First-principles data

HfFeGe(001) surface (P4/nmm) (12.4 Å slab) was studied in r²SCAN, where its surface energy equals 1.12 J/m².
Within BLYP, the (110) surface of MgSc2Zn (Fm-3m) (4.8 Å film) (remark: doubtful: it includes the strain energy of another functional's geometry) is found to have a surface energy of 0.88 J/m².
LaPtBN(100) surface (P4/nmm) (9.5 Å slab) was studied in HSE06 (remark: doubtful: it includes the strain energy of another functional's geometry), where its surface energy equals 1.70 J/m².
Zr₄C₂TeSe(112̄0) surface (P6̄m2) (3.5 Å slab) was studied in HSEsol (remark: doubtful: it includes the strain energy of another functional's geometry), where its surface energy equals 1.57 J/m².
Within SCAN+rVV10, Y₃Pd₂Ga₃Ge(101̄0) surface (P6̄2m) (19.1 Å slab) (remark: doubtful: it includes the strain energy of another functional's geometry) is found to have a surface energy of 1.62 J/m².
InGaSe₃(010) surface (Cc) (6.0 Å slab) was studied in HSE06, where its surface energy equals 0.27 J/m².
Sc₃Te₂Se₂(001) surface (C2/m) (13.6 Å slab) was studied in r²SCAN, where its surface energy equals 0.34 J/m².
Within HSE12s, AuSb(110) surface (Fm3̄m) (6.0 Å slab) (remark: doubtful: it includes the strain energy of another functional's geometry) is found to have a surface energy of 0.52 J/m².
The (001) surface of W4Mo3 (C2/m) (10.4 Å film) was studied in MACE-MPA-0 (machine-learned potential), where its surface energy equals 3.79 J/m².
Cs₂HgF₄(001) surface (I4/mmm) (14.2 Å slab) was studied in r2SCAN-L (remark: doubtful: it includes the strain energy of another functional's geometry), where its surface energy equals 0.16 J/m².
Within SevenNet-0 (machine-learned potential), NiHfAs₂(001) surface (Pnma) (6.5 Å slab) is found to have a surface energy of 0.88 J/m².
ZrSnO₄(100) surface (I4̄m2) (9.9 Å slab) was studied in r²SCAN, where its surface energy equals 1.23 J/m².
Within PBEsol, the (110) surface of LiHTe (Pmc21) (3.7 Å film) is found to have a surface energy of 0.18 J/m².
The (001) surface of MgGaAs (C2) (22.5 Å film) was studied in PBEsol (remark: doubtful: the cells may differ in a second way, such as a distortion that only some of them made, so their differences needn't come from the stated change), where its surface energy equals 0.36 J/m².
Co₂AgCu(112̄0) surface (R3̄m) (6.5 Å slab) was studied in EAM (force field), where its surface energy equals 1.53 J/m².
LiFeSn₂O₆(001) surface (C2/c) (11.0 Å slab) was studied in LDA+U (remark: not the ground state; doubtful: it includes the strain energy of another functional's geometry), where its surface energy equals 1.42 J/m².
CrPt(101) surface (P4/mmm) (13.0 Å slab) was studied in PBEsol (remark: not the ground state; doubtful: the cells may be in different spin or electronic states, so their differences needn't come from the stated change), where its surface energy equals 2.17 J/m².
Within PBEsol, the (10-10) surface of Li3LaAs2 (P-3m1) (11.2 Å film) is found to have a surface energy of 1.18 J/m².
SrAu₆Ge(112̄0) surface (R3̄m) (13.7 Å slab) was studied in r²SCAN, where its surface energy equals 0.80 J/m².
Within SevenNet-l3i5 (machine-learned potential), wolframite-type MgMoO₄(110) surface (10.9 Å slab) is found to have a surface energy of 0.59 J/m².
The (100) surface of Hf2Rh2In (P4/mbm) (7.5 Å film) was studied in r²SCAN, where its surface energy equals 1.87 J/m².
The (11-20) surface of Y2AsSb (P63/mmc) (10.4 Å film) was studied in PBEsol, where its surface energy equals 1.24 J/m².
Within r²SCAN, the (110) surface of PtCuAl (F-43m) (4.1 Å film) is found to have a surface energy of 1.32 J/m².
The (100) surface of α-YSF (P4/nmm) (20.5 Å film) was studied in r2SCAN+D3(BJ)+SOC (remark: doubtful: it includes the strain energy of another functional's geometry), where its surface energy equals 1.11 J/m².
Within r²SCAN, the (001) surface of Hf2N (Pnnm) (8.0 Å film) is found to have a surface energy of 2.54 J/m².
Nb₆FeAs₂(101̄0) surface (P6̄2m) (18.3 Å slab) was studied in SevenNet-0 (machine-learned potential), where its surface energy equals 1.48 J/m².
Within PBEsol, MgAgSn(110) surface (F4̄3m) (18.2 Å slab) is found to have a surface energy of 0.86 J/m².
Within SevenNet-0 (machine-learned potential), the (110) surface of BiAsSe (Pnma) (8.7 Å film) is found to have a surface energy of 0.15 J/m².
Within vdW-DF-C09, the (100) surface of Ir3Co (Imm2) (8.1 Å film) (remark: doubtful: it includes the strain energy of another functional's geometry) is found to have a surface energy of 3.96 J/m².
BaCuPS₄(100) surface (I4̄) (16.9 Å slab) was studied in HSE06, where its surface energy equals 0.11 J/m².
VMo₂CrN₄(112̄0) surface (P6̄m2) (4.1 Å slab) was studied in LDA (remark: doubtful: it includes the strain energy of another functional's geometry), where its surface energy equals 3.17 J/m².
Within HSE06, the (101) surface of ScNiAlN (P4/nmm) (9.4 Å film) (remark: doubtful: it includes the strain energy of another functional's geometry) is found to have a surface energy of 1.49 J/m².